Compound & Symmetry & Method & Result \\
\hline
Sc6Zn5Sn & Cmmm & DFT-r2SCAN & resistivity × MFP, worst axis 22.9 ×10⁻¹⁶ Ω m² \\
Y2PtGe2 & No. 12 & DFT-r2SCAN & resistivity × MFP, worst axis 34.3 ×10⁻¹⁶ Ω m²; spin polarisation of the current 17 % \\
Ti2Te3 & No. 12 & DFT-r2SCAN & resistivity × MFP, worst axis 116 ×10⁻¹⁶ Ω m²; spin polarisation of the current 65 % \\
Y3PdGa3Ge2 & No. 189 & DFT-r2SCAN & resistivity × MFP, worst axis 23.1 ×10⁻¹⁶ Ω m² \\
La4GeS3 & No. 166 & r2SCAN+rVV10 & resistivity × MFP, worst axis 49.6 ×10⁻¹⁶ Ω m² \\
ScMgIr2 & No. 123 & DFT-r2SCAN & resistivity × MFP, worst axis 11.1 ×10⁻¹⁶ Ω m² \\
Rh3Au2In8 & No. 65 & DFT-r2SCAN & resistivity × MFP, worst axis 17.4 ×10⁻¹⁶ Ω m² \\
BaFe2As2 & No. 139 & DFT-r2SCAN & resistivity × MFP, worst axis 260 ×10⁻¹⁶ Ω m² \\
Y3Ru & No. 63 & DFT-r2SCAN & resistivity × MFP, worst axis 32.3 ×10⁻¹⁶ Ω m² \\
Cr3NiN & P21/m & DFT-r2SCAN & resistivity × MFP, worst axis 52.7 ×10⁻¹⁶ Ω m² \\
TaVS4 & No. 10 & r2SCAN+rVV10 & resistivity × MFP, worst axis 367 ×10⁻¹⁶ Ω m² \\
Hf3Pd3Al2 & No. 193 & DFT-r2SCAN & resistivity × MFP, worst axis 30.1 ×10⁻¹⁶ Ω m² \\
Ba2GeSbAs & P21/m & r2SCAN+rVV10 & resistivity × MFP, worst axis 372 ×10⁻¹⁶ Ω m² \\
BaRh & No. 62 & DFT-r2SCAN & resistivity × MFP, worst axis 295 ×10⁻¹⁶ Ω m² \\
CaAgIn5 & No. 123 & DFT-r2SCAN & resistivity × MFP, worst axis 14.6 ×10⁻¹⁶ Ω m² \\
Sc3Ni2Ge3 & Cmcm & DFT-r2SCAN & resistivity × MFP, worst axis 43.3 ×10⁻¹⁶ Ω m² \\
Ti4Fe2Si5 & Ibam & DFT-r2SCAN & resistivity × MFP, worst axis 67.0 ×10⁻¹⁶ Ω m² \\
Ti3CoN & No. 63 & DFT-r2SCAN & resistivity × MFP, worst axis 35.2 ×10⁻¹⁶ Ω m² \\
Ta2Se2S & P21/m & DFT-r2SCAN & resistivity × MFP, worst axis 93.0 ×10⁻¹⁶ Ω m² \\
YNi2Al & Pmma & DFT-r2SCAN & resistivity × MFP, worst axis 18.4 ×10⁻¹⁶ Ω m² \\
V3W2Cr4 & No. 164 & DFT-r2SCAN & resistivity × MFP, worst axis 10.4 ×10⁻¹⁶ Ω m² \\
Ni3RhIr & No. 2 & DFT-r2SCAN & resistivity × MFP, worst axis 9.88 ×10⁻¹⁶ Ω m²; spin polarisation of the current 0.0 % \\
BaRhPd2Ga4 & No. 166 & DFT-r2SCAN & resistivity × MFP, worst axis 40.2 ×10⁻¹⁶ Ω m² \\
CaCoIr & Imma & DFT-r2SCAN & resistivity × MFP, worst axis 18.4 ×10⁻¹⁶ Ω m² \\
Y3Mg7Pt4 & No. 12 & DFT-r2SCAN & resistivity × MFP, worst axis 26.3 ×10⁻¹⁶ Ω m² \\
LaCu9Ag2 & No. 166 & DFT-r2SCAN & resistivity × MFP, worst axis 16.8 ×10⁻¹⁶ Ω m² \\
Cu6ZnGa3 & No. 11 & DFT-r2SCAN & resistivity × MFP, worst axis 10.4 ×10⁻¹⁶ Ω m² \\
Mg3Ni4Al & No. 123 & DFT-r2SCAN & resistivity × MFP, worst axis 12.2 ×10⁻¹⁶ Ω m² \\
AuSe2 & Pma2 & DFT-r2SCAN & resistivity × MFP, worst axis 448 ×10⁻¹⁶ Ω m² \\
PdCu4Ag & No. 65 & DFT-r2SCAN & resistivity × MFP, worst axis 10.4 ×10⁻¹⁶ Ω m² \\
BaPt5Ge3 & No. 63 & DFT-r2SCAN & resistivity × MFP, worst axis 40.2 ×10⁻¹⁶ Ω m² \\
Ti2(PO4)3 & No. 167 & DFT-r2SCAN & resistivity × MFP, worst axis 84.1 ×10⁻¹⁶ Ω m²; spin polarisation of the current -99 % \\